Computed values

Formula	Case	Method	Remark	Result
2H-MoTe2 (P63/mmc) with Se on 6.25% of the Te sites (1.6×10²¹ cm⁻³)	bulk layered crystal, periodic array of neutral dopants, at the undoped r2SCAN+rVV10 lattice, no spin-orbit coupling	LAK on r2SCAN+rVV10 geometries	not checked against measurements	conduction band edge shift ΔE_c on doping (lowest split level) 0.008 eV; fraction of conduction-band-edge spectral weight in the lowest of the split levels 88 %; E(2nd-lowest split CBM level, doped) − E_CBM(undoped) 0.134 eV; spectral weight of the second-lowest level of the split conduction band edge 10 %
P3̅m1 HfS₂ with Ta at 1.7×10²¹ cm⁻³ on 11.1% of Hf sites	bulk layered crystal, periodic array of neutral dopants, at the undoped r2SCAN+rVV10 lattice, no spin-orbit coupling	r2SCAN on r2SCAN+rVV10 geometries	not checked against measurements	doping-induced shift of the lowest majority-spin CBM sublevel -0.329 eV; spectral weight carried by the lowest component of the split majority-spin conduction band edge 76 %; 2nd-lowest majority-spin CBM sublevel shift (doped minus undoped) 0.409 eV; share of spectral weight in the second-lowest sublevel of the split CBM, majority spin 22 %
4H-SiC:Be (P63mc, [Be] = 3.0×10²¹ cm⁻³, 6.25% of Si sites)	periodic array of neutral dopants, site beside 4 C (hexagonal), at the undoped r2SCAN lattice, site symmetry 3m, no spin-orbit coupling	DFT (r2SCAN)	not checked against measurements; another form is close in energy, and other methods may prefer it; its carriers are neither clearly free nor bound	doping-induced shift of the lowest level of the split conduction band edge (minority spin) 0.150 eV; spectral weight (SW) of the lowest-energy minority-spin level arising from CBM splitting 65 %; minority-spin CB edge shift (doped − undoped), second-lowest split level 0.493 eV; spectral weight of the 2nd-lowest sublevel of the split CB edge for minority spin 24 %; third-lowest conduction band edge sublevel shift on doping (minority spin) 0.640 eV; minority-spin spectral weight of the third-lowest split conduction-band-edge level 9 %
cubic ZnS (F-43m) containing 1.6×10²¹ cm⁻³ substitutional In on Zn sites (6.25% site fraction)	periodic array of neutral dopants, at the undoped r2SCAN lattice, no spin-orbit coupling	DFT (r2SCAN)	not checked against measurements; its carriers are neither clearly free nor bound; the conduction band edge is ill-defined	doping-induced shift of the lowest majority-spin CBM sublevel -0.535 eV; spectral weight carried by the lowest component of the split majority-spin conduction band edge 69 %; 2nd-lowest majority-spin CBM sublevel shift (doped minus undoped) 0.615 eV; share of spectral weight in the second-lowest sublevel of the split CBM, majority spin 30 %
2H-MoS₂ (P63/mmc) doped on the S site to Te/(Te + S) = 6.25% (2.3×10²¹ cm⁻³)	bulk layered crystal, periodic array of neutral dopants, at the undoped r2SCAN+rVV10 lattice, no spin-orbit coupling	TASK on r2SCAN+rVV10 geometries	not checked against measurements	conduction band edge shift ΔE_c on doping (lowest split level) -0.103 eV; fraction of conduction-band-edge spectral weight in the lowest of the split levels 51 %; E(2nd-lowest split CBM level, doped) − E_CBM(undoped) -0.013 eV; spectral weight of the second-lowest level of the split conduction band edge 42 %
Ge (Fd-3m) doped with 1.56 at.% substitutional Mg (6.8×10²⁰ cm⁻³)	periodic array of neutral dopants, at the undoped r2SCAN lattice, no spin-orbit coupling, conduction band edge taken at L	DFT (r2SCAN)	not checked against measurements	conduction band edge shift ΔE_c on doping (lowest split level) 0.049 eV; fraction of conduction-band-edge spectral weight in the lowest of the split levels 72 %; E(2nd-lowest split CBM level, doped) − E_CBM(undoped) 0.315 eV; spectral weight of the second-lowest level of the split conduction band edge 12 %
Br_S-doped HfS₂ (P-3m1) at 2.08% site fraction, 6.2×10²⁰ Br/cm³	bulk layered crystal, periodic array of neutral dopants, at the undoped r2SCAN+rVV10 lattice, no spin-orbit coupling	r2SCAN on r2SCAN+rVV10 geometries	not checked against measurements	conduction band edge shift ΔE_c on doping (lowest split level) -0.066 eV; fraction of conduction-band-edge spectral weight in the lowest of the split levels 28 %; E(2nd-lowest split CBM level, doped) − E_CBM(undoped) -0.009 eV; spectral weight of the second-lowest level of the split conduction band edge 63 %; energy change from undoped to doped crystal for the third-lowest sublevel of the conduction band minimum 0.136 eV; spectral weight of the third-lowest CBM-derived level 8 %
cubic BN (F-43m) containing 1.3×10²¹ cm⁻³ substitutional C on B sites (1.56% site fraction)	periodic array of neutral dopants, at the undoped r2SCAN lattice, site symmetry 3m, no spin-orbit coupling	HSE06 on r2SCAN geometries	not checked against measurements	doping-induced shift of the lowest level of the split conduction band edge (minority spin) -0.305 eV; spectral weight (SW) of the lowest-energy minority-spin level arising from CBM splitting 27 %; minority-spin CB edge shift (doped − undoped), second-lowest split level 0.022 eV; spectral weight of the 2nd-lowest sublevel of the split CB edge for minority spin 66 %
AlN (P63mc) with Si on 1.39% of the Al sites (6.7×10²⁰ cm⁻³)	periodic array of neutral dopants, at the undoped r2SCAN lattice, site symmetry m, no spin-orbit coupling	TASK on r2SCAN geometries	not checked against measurements; another form is close in energy, and other methods may prefer it	doping-induced shift of the lowest majority-spin CBM sublevel -1.363 eV; spectral weight carried by the lowest component of the split majority-spin conduction band edge 8 %; 2nd-lowest majority-spin CBM sublevel shift (doped minus undoped) 0.022 eV; share of spectral weight in the second-lowest sublevel of the split CBM, majority spin 90 %
GaN (P63mc) with F on 2.78% of the N sites (1.2×10²¹ cm⁻³)	periodic array of neutral dopants, at the undoped r2SCAN lattice, site symmetry m, no spin-orbit coupling	DFT (r2SCAN)	not checked against measurements; another form is close in energy, and other methods may prefer it; the conduction band edge is ill-defined	conduction band edge shift ΔE_c on doping (lowest split level) -1.512 eV; fraction of conduction-band-edge spectral weight in the lowest of the split levels 24 %; E(2nd-lowest split CBM level, doped) − E_CBM(undoped) 0.393 eV; spectral weight of the second-lowest level of the split conduction band edge 72 %
Fd-3m diamond doped to a level of 5.5×10²¹/cm³ by replacing 3.12% of its C with Te	periodic array of neutral dopants, at the undoped r2SCAN lattice, site symmetry 3m, no spin-orbit coupling	TASK on r2SCAN geometries	not checked against measurements; another form is close in energy, and other methods may prefer it; its carriers are neither clearly free nor bound; the conduction band edge is ill-defined	conduction band edge shift ΔE_c on doping (lowest split level) -0.857 eV; fraction of conduction-band-edge spectral weight in the lowest of the split levels 69 %; E(2nd-lowest split CBM level, doped) − E_CBM(undoped) 0.251 eV; spectral weight of the second-lowest level of the split conduction band edge 21 %
2H-WSe₂ (P63/mmc) doped on the Se site to Sb/(Sb + Se) = 6.25% (2.0×10²¹ cm⁻³)	bulk layered crystal, periodic array of neutral dopants, at the undoped r2SCAN+rVV10 lattice, no spin-orbit coupling	LAK on r2SCAN+rVV10 geometries	not checked against measurements	doping-induced shift of the lowest level of the split conduction band edge (minority spin) 0.042 eV; spectral weight (SW) of the lowest-energy minority-spin level arising from CBM splitting 82 %; minority-spin CB edge shift (doped − undoped), second-lowest split level 0.179 eV; spectral weight of the 2nd-lowest sublevel of the split CB edge for minority spin 8 %
F-doped 2H-WSe₂ (P63/mmc) with 2.08% of Se sites substituted (6.7×10²⁰ cm⁻³)	bulk layered crystal, periodic array of neutral dopants, at the undoped r2SCAN+rVV10 lattice, site symmetry m, no spin-orbit coupling	LAK on r2SCAN+rVV10 geometries	not checked against measurements; another form is close in energy, and other methods may prefer it	doping-induced shift of the lowest majority-spin CBM sublevel -0.006 eV; spectral weight carried by the lowest component of the split majority-spin conduction band edge 81 %; 2nd-lowest majority-spin CBM sublevel shift (doped minus undoped) 0.177 eV; share of spectral weight in the second-lowest sublevel of the split CBM, majority spin 7 %
AlP (F-43m) with C on 6.25% of the P sites (1.5×10²¹ cm⁻³)	periodic array of neutral dopants, at the undoped r2SCAN lattice, no spin-orbit coupling	DFT (r2SCAN)	not checked against measurements	conduction band edge shift ΔE_c on doping (lowest split level) 0.058 eV; fraction of conduction-band-edge spectral weight in the lowest of the split levels 66 %; E(2nd-lowest split CBM level, doped) − E_CBM(undoped) 0.230 eV; spectral weight of the second-lowest level of the split conduction band edge 32 %
Ti-doped 2H-WSe₂ (P63/mmc) with 4.17% of W sites substituted (6.7×10²⁰ cm⁻³)	bulk layered crystal, periodic array of neutral dopants, at the undoped r2SCAN+rVV10 lattice, no spin-orbit coupling	r2SCAN on r2SCAN+rVV10 geometries	not checked against measurements	doping-induced shift of the lowest level of the split conduction band edge (minority spin) 0.012 eV; spectral weight (SW) of the lowest-energy minority-spin level arising from CBM splitting 43 %; minority-spin CB edge shift (doped − undoped), second-lowest split level 0.069 eV; spectral weight of the 2nd-lowest sublevel of the split CB edge for minority spin 27 %; third-lowest conduction band edge sublevel shift on doping (minority spin) 0.126 eV; minority-spin spectral weight of the third-lowest split conduction-band-edge level 27 %
Zn₂SnO₄ (P₄₁₂₂) with 6.25% of the Zn sites occupied by Ta (1.5×10²¹ cm⁻³)	periodic array of neutral dopants, site beside 6 O, at the undoped r2SCAN lattice, site symmetry 1, no spin-orbit coupling	DFT (r2SCAN)	not checked against measurements; its carriers are neither clearly free nor bound; the conduction band edge is ill-defined	doping-induced shift of the lowest majority-spin CBM sublevel -0.772 eV; spectral weight carried by the lowest component of the split majority-spin conduction band edge 50 %; 2nd-lowest majority-spin CBM sublevel shift (doped minus undoped) 0.623 eV; share of spectral weight in the second-lowest sublevel of the split CBM, majority spin 45 %
InP (space group F-43m) doped with 3.1×10²⁰ cm⁻³ Pb occupying 1.56% of the In sublattice	periodic array of neutral dopants, at the undoped r2SCAN+rVV10 lattice, no spin-orbit coupling	LAK on r2SCAN geometries	not checked against measurements; the conduction band edge is ill-defined	doping-induced shift of the lowest level of the split conduction band edge (minority spin) -0.259 eV; spectral weight (SW) of the lowest-energy minority-spin level arising from CBM splitting 39 %; minority-spin CB edge shift (doped − undoped), second-lowest split level 0.119 eV; spectral weight of the 2nd-lowest sublevel of the split CB edge for minority spin 60 %
Ti-doped 2H-MoTe₂ (P63/mmc) with 4.17% of Mo sites substituted (5.4×10²⁰ cm⁻³)	bulk layered crystal, periodic array of neutral dopants, at the undoped r2SCAN+rVV10 lattice, site symmetry mm2, no spin-orbit coupling	LAK on r2SCAN+rVV10 geometries	not checked against measurements; another form is close in energy, and other methods may prefer it	doping-induced shift of the lowest majority-spin CBM sublevel -0.227 eV; spectral weight carried by the lowest component of the split majority-spin conduction band edge 14 %; 2nd-lowest majority-spin CBM sublevel shift (doped minus undoped) 0.003 eV; share of spectral weight in the second-lowest sublevel of the split CBM, majority spin 38 %; ΔE on doping of the third-lowest level into which the CB edge splits, majority spin 0.055 eV; w_3 of the split conduction band minimum (majority spin) 39 %
Sb_Zn-doped MgZnO₂ (Pmc2_1, 3.12% of Zn sites, 6.6×10^20 cm^-3)	ordered alloy, periodic array of neutral dopants, at the undoped r2SCAN lattice, site symmetry m, no spin-orbit coupling	TASK on r2SCAN geometries	not checked against measurements; another form is close in energy, and other methods may prefer it	conduction band edge shift ΔE_c on doping (lowest split level) -2.491 eV; fraction of conduction-band-edge spectral weight in the lowest of the split levels 11 %; E(2nd-lowest split CBM level, doped) − E_CBM(undoped) 0.134 eV; spectral weight of the second-lowest level of the split conduction band edge 87 %
Sn-doped cubic SrTiO₃ (Pm-3m) with 3.7% of the Ti sites substituted (6.2×10²⁰ cm⁻³)	periodic array of neutral dopants, at the undoped r2SCAN lattice, no spin-orbit coupling	TASK on r2SCAN geometries	not checked against measurements; forms that distort the whole host were lower	conduction band edge shift ΔE_c on doping (lowest split level) 0.027 eV; fraction of conduction-band-edge spectral weight in the lowest of the split levels 80 %; E(2nd-lowest split CBM level, doped) − E_CBM(undoped) 0.304 eV; spectral weight of the second-lowest level of the split conduction band edge 15 %
ZnO (hexagonal, P63mc) with 2.78% Re occupancy on the Zn site (1.2×10²¹ cm⁻³)	periodic array of neutral dopants, at the undoped r2SCAN lattice, site symmetry 1, no spin-orbit coupling	HSE06 on r2SCAN geometries	not checked against measurements; another form is close in energy, and other methods may prefer it; the conduction band edge is ill-defined	doping-induced shift of the lowest level of the split conduction band edge (minority spin) -0.929 eV; spectral weight (SW) of the lowest-energy minority-spin level arising from CBM splitting 40 %; minority-spin CB edge shift (doped − undoped), second-lowest split level 0.511 eV; spectral weight of the 2nd-lowest sublevel of the split CB edge for minority spin 55 %
4H-SiC:Pb (P63mc, [Pb] = 1.3×10²¹ cm⁻³, 2.78% of C sites)	periodic array of neutral dopants, site beside 4 Si (hexagonal), at the undoped r2SCAN lattice, site symmetry 3m, no spin-orbit coupling	DFT (r2SCAN)	not checked against measurements; another form is close in energy, and other methods may prefer it	conduction band edge shift ΔE_c on doping (lowest split level) -0.088 eV; fraction of conduction-band-edge spectral weight in the lowest of the split levels 77 %; E(2nd-lowest split CBM level, doped) − E_CBM(undoped) 0.093 eV; spectral weight of the second-lowest level of the split conduction band edge 12 %
InAs (F-43m) with 6.25% of the In atoms replaced by Pb (1.1×10²¹ cm⁻³)	periodic array of neutral dopants, at the undoped r2SCAN+rVV10 lattice, no spin-orbit coupling	TASK on r2SCAN geometries	not checked against measurements; its carriers are neither clearly free nor bound; the conduction band edge is ill-defined	doping-induced shift of the lowest majority-spin CBM sublevel -0.430 eV; spectral weight carried by the lowest component of the split majority-spin conduction band edge 77 %; 2nd-lowest majority-spin CBM sublevel shift (doped minus undoped) 0.807 eV; share of spectral weight in the second-lowest sublevel of the split CBM, majority spin 22 %
3C-SiC (F-43m) at a substitutional O doping level of 7.6×10²⁰/cm³ (1.56% of Si sites)	periodic array of neutral dopants, at the undoped r2SCAN lattice, site symmetry mm2, no spin-orbit coupling	DFT (r2SCAN)	not checked against measurements	doping-induced shift of the lowest majority-spin CBM sublevel 0.073 eV; spectral weight carried by the lowest component of the split majority-spin conduction band edge 65 %; 2nd-lowest majority-spin CBM sublevel shift (doped minus undoped) 0.154 eV; share of spectral weight in the second-lowest sublevel of the split CBM, majority spin 30 %